We ran r²SCAN on the (001) surface of Ti2NbMoCu2 [Pmma] and found that its surface energy is 2.02 J m-2. We ran r²SCAN on CaHoAl6 [P-6m2] and found that its V/N is 19.9 Å³/atom. When a 4H-SiC sample with 10^19.5 gallium impurity atoms per cubic centimeter, grown at an anion share of 1 and a temperature of 2200 °C is calculated with r²SCAN, the log10 p (cm^-3) is 18.56, the compensating charge density (log10 of the value in cm⁻³) is 14.52 and the supersaturation expressed as a chemical potential difference is -0.537 eV. We ran r²SCAN on the (0001) surface of C1 I2 Li1 Y2 [P$\bar{3}$m1, #164] (a different cut) and found that its surface energy is 0.49 J m-2.